Relaxed structures from a DFT study of MgCp2 adsorbed on bare monoclinic ZrO2(-111)

They can include metastable forms and reference structures, such as a clean host or a free molecule. Learned potentials proposed many of the starting structures, and made any amorphous part.

A slab (C10H10MgO72Zr36), relaxed in r2SCAN+rVV10 with the first 36 atoms held:
129
Lattice="11.9703 0 0 -4.9808 11.1149 0 0 0 30" pbc="T T F"
O 8.003 3.232 5
O 2.352 6.937 5
O -3.298 10.642 5
O 10.682 0.442 5.446
O 5.032 4.147 5.446
O -0.619 7.852 5.446
O 4.436 0.532 5.537
O -1.214 4.237 5.537
O 5.106 7.942 5.537
O 8.232 0.659 5.926
Zr 9.528 2.347 5.899
O 2.582 4.364 5.926
Zr 3.877 6.052 5.899
O -3.069 8.069 5.926
Zr -1.773 9.757 5.899
O 1.8 2.027 6.142
O 8.12 5.732 6.142
O 2.47 9.437 6.142
Zr 3.832 2.599 6.155
Zr -1.819 6.304 6.155
Zr 4.501 10.009 6.155
Zr 6.307 0.128 6.431
Zr 0.589 0.353 6.428
Zr 0.657 3.833 6.431
Zr 6.909 4.058 6.428
Zr 6.976 7.538 6.431
Zr 1.258 7.763 6.428
O 5.876 2.143 6.948
O 0.226 5.848 6.948
O 6.546 9.553 6.948
O -0.562 2.257 7.149
O 5.758 5.962 7.149
O 0.108 9.667 7.149
O 8.593 3.098 7.498
O 2.943 6.803 7.498
O -2.708 10.508 7.498
O 3.772 2.934 8.136
O -1.882 6.654 8.139
O 4.427 10.361 8.13
O 6.689 0.212 8.511
O 1.037 3.91 8.512
O 7.364 7.604 8.514
O 0.247 0.313 8.729
O 6.569 3.998 8.74
O 0.918 7.717 8.733
Zr -0.119 5.773 9.043
Zr 6.22 9.476 9.043
Zr 5.558 2.055 9.062
O 4.254 0.466 9.249
O 4.935 7.877 9.238
Zr -0.28 2.295 9.309
O -1.396 4.174 9.258
Zr 6.049 5.976 9.283
Zr 0.395 9.698 9.287
Zr 8.608 3.57 9.532
Zr 2.971 7.313 9.508
Zr -2.698 10.989 9.515
O 9.735 1.73 9.574
O 4.079 5.417 9.56
O -1.56 9.134 9.592
Zr 2.803 3.83 9.735
Zr 8.432 0.15 9.765
Zr -2.864 7.56 9.772
O 1.789 1.872 10.09
O 8.132 5.569 10.101
O 2.453 9.305 10.091
O 7.305 1.975 10.332
O 1.646 5.677 10.29
O -4.001 9.407 10.281
O 4.56 2.95 10.645
O -1.066 6.688 10.646
O 5.229 10.421 10.591
O -0.239 2.748 11.349
O 6.032 6.344 11.302
O 0.411 10.171 11.319
O 3.264 7.312 11.633
O 8.949 3.573 11.745
O -2.491 11.043 11.714
O 2.461 3.731 11.848
O 8.12 0.045 11.899
O -3.201 7.486 11.858
Zr 1.481 1.818 12.323
Zr 7.768 5.52 12.348
Zr 2.059 5.747 12.362
Zr 2.096 9.231 12.389
O 6.362 8.842 12.492
Zr -3.622 9.459 12.523
Zr 7.757 2.036 12.572
Zr 4.545 3.289 12.615
O 6.55 3.846 12.607
Zr -1.107 7.05 12.61
Zr 5.159 10.565 12.568
O 0.94 7.551 12.706
O 5.775 1.516 12.833
O 0.193 0.141 12.933
Zr -1.2 3.639 12.933
O 0.136 5.214 12.87
Zr 5.129 7.201 12.865
Zr -0.502 10.955 12.902
O 9.831 1.474 13.232
O -1.622 9.035 13.185
O 3.332 1.748 13.336
O 3.915 5.332 13.263
O -2.301 5.535 13.287
O 3.969 9.077 13.373
O 6.691 6.387 13.785
O 1.025 10.097 13.819
O 0.391 2.662 13.858
Mg 11.4 1.181 14.624
H 7.796 4.421 14.741
H -3.54 8.182 14.786
C 8.352 3.542 15.032
C -3.941 9.145 15.093
H 6.753 1.983 15.177
C 7.792 2.268 15.299
H 5.9 8.6 15.445
H -2.126 10.404 15.421
C 9.677 3.551 15.519
C 6.697 9.324 15.527
C -3.196 10.281 15.511
H -1.676 4.436 15.624
C 8.757 1.509 15.995
C 9.908 2.297 16.149
C 0.921 0.043 16.176
C 6.61 10.553 16.195
H 8.61 0.497 16.346
H 1.217 0.955 16.68
H 10.762 2.076 16.784
H 5.759 10.885 16.773

The free adsorbate (C10H10Mg), relaxed in r2SCAN+rVV10:
21
C10H10Mg
Mg 0.002 0.002 -0.014
C -1.102 1.729 -1.104
C -0.618 2.235 0.13
C -1.273 1.538 1.176
C -2.161 0.601 0.59
C -2.056 0.719 -0.819
H -0.809 2.066 -2.087
H 0.112 3.022 0.251
H -1.127 1.699 2.234
H -2.815 -0.075 1.122
H -2.616 0.151 -1.547
C 2.086 -0.697 -0.764
C 2.14 -0.621 0.651
C 1.229 -1.573 1.175
C 0.612 -2.237 0.085
C 1.142 -1.695 -1.114
H 2.673 -0.108 -1.454
H 2.773 0.036 1.228
H 1.046 -1.766 2.222
H -0.122 -3.025 0.154
H 0.883 -2.001 -2.117
